At the HSE06 level, hexagonal TiZrHfN3 (space group P6_3mc) shows an electronic DOS in a window of about ±0.4 eV centered on the Fermi energy of 0.247 states/eV per atom.

According to r2SCAN+D3(BJ), monoclinic SnAs (space group C2/m) has an atomic volume of 27.9 Å³ per atom.